Computed values

formula; space group; case; method; remark; local p-channel spin population (PAW-sphere projection) [electrons]
monoclinic gallium oxide; -; H_{i}–N_{O}, charge +1, spin 1/2, on the O site with 3 Ga at a mean 1.87 Å, about C1 symmetry, nucleus: O with 3 Ga at 1.84 to 1.96 Å, 2.68 Å from the atom with the most spin; HSE06 hybrid DFT; this charge is never the stable one; 0.044
quartz (silica); P3_221, no. 154; C_{i}, charge +1, spin 1/2, about C1 symmetry, nucleus: O with 2 Si at 1.58 to 1.64 Å, 3.03 Å from the atom with the most spin; HSE06 hybrid DFT; a lower, rearranged state exists; 0.018